Computed values

When GaAl7As4Sb4 (space group Cm, no. 8) (biaxial ε_∥ = +1.5%, (100) plane) is calculated with HSE06@PBE, the calculated E_g (direct) is 1.024 eV. As measured, unstrained SrTiO3 (Pm-3m) has a smallest direct gap of 3.74 eV (photoelectrolysis quantum efficiency). We ran GW (G₀W₀@LDA) on cubic SrTiO3 (-1.2% strain applied along the [110] axis) and found that its calculated E_g (direct) is 3.703 eV.